Simulation summary

At the r2SCAN level, tetragonal Ga4GeSb2Se (I-42m, tetragonal) shows a density of 5.31 g/cm³, an energy above competing phases of 27 meV/atom and a cohesive energy of 3.12 eV/atom.
As measured, BiNbO4 (phase not stated) has a density of 7.297 g/cm³ (from XRD lattice parameters). According to r2SCAN, BiNbO4 (P-1) has a density of 7.36 g/cm³, an energy above competing phases of 8 meV/atom and a cohesive energy of 5.64 eV/atom.
In experiments on Li2HfO3 (Cc), the density is 6.54 g/cm³ (directly measured, not X-ray density). At the r2SCAN level, orthorhombic lithium hafnate (Cmmm, orthorhombic) shows a density of 6.30 g/cm³, an energy above competing phases of -20 meV/atom and a cohesive energy of 6.01 eV/atom.
At the r2SCAN level, wurtsalt ZnZrN2 (P3m1) shows a density of 6.24 g/cm³, an energy above competing phases of -57 meV/atom and a cohesive energy of 5.31 eV/atom.
According to r2SCAN, tetragonal Ag2CdSiTe4 (I-42m, tetragonal) has a density of 5.70 g/cm³, an energy above competing phases of 5 meV/atom and a cohesive energy of 2.79 eV/atom.
At the r2SCAN level, Na2Tl4Pb3 (C2/m) shows a density of 9.45 g/cm³, an energy above competing phases of 9 meV/atom, a cohesive energy of 2.22 eV/atom and a states at Fermi level of 0.41 per eV per atom.
According to r2SCAN, cubic ScCo3C (Pm-3m, cubic) has a density of 6.90 g/cm³, an energy above competing phases of 85 meV/atom, a cohesive energy of 5.32 eV/atom and a states at Fermi level of 0.45 per eV per atom.
At the r2SCAN+rVV10 level, CdSbP (C2) shows a density of 5.59 g/cm³, an energy above competing phases of 64 meV/atom and a cohesive energy of 2.61 eV/atom.
At the r2SCAN level, rhombohedral LiSc4Al3 (R-3m, rhombohedral) shows a density of 2.84 g/cm³, an energy above competing phases of 16 meV/atom, a cohesive energy of 3.92 eV/atom and a states at Fermi level of 0.62 per eV per atom.
When Nd2S3 (Pnma) is measured, the density is 5.46 g/cm³ (orthorhombic, 298 K). According to r2SCAN, α-neodymium(III) sulfide has a density of 5.34 g/cm³ and an energy above competing phases of -53 meV/atom.
According to rev-vdW-DF2, LaOI (P4/nmm) has a density of 5.95 g/cm³ and an energy above competing phases of -170 meV/atom.
At the r2SCAN+rVV10 level, orthorhombic InSbS3 (Pnma, orthorhombic) shows a density of 4.67 g/cm³, an energy above competing phases of -11 meV/atom and a cohesive energy of 3.49 eV/atom.
At the r2SCAN level, hexagonal GaTi4N3 (P6_3/mmc, hexagonal) shows a density of 5.64 g/cm³, an energy above competing phases of -19 meV/atom, a cohesive energy of 6.14 eV/atom and a states at Fermi level of 0.18 per eV per atom.
According to r2SCAN, rhombohedral CdInSbTe (R3m, rhombohedral) has a density of 5.61 g/cm³, an energy above competing phases of 18 meV/atom and a cohesive energy of 2.46 eV/atom.
According to r2SCAN+rVV10, monoclinic CuGaSeS (Cc, monoclinic) has a density of 5.10 g/cm³, an energy above competing phases of 4 meV/atom and a cohesive energy of 3.87 eV/atom.
At the r2SCAN level, cubic platinum digermanide (Fm-3m, cubic) shows a density of 10.38 g/cm³, an energy above competing phases of 67 meV/atom, a cohesive energy of 4.75 eV/atom and a states at Fermi level of 0.37 per eV per atom.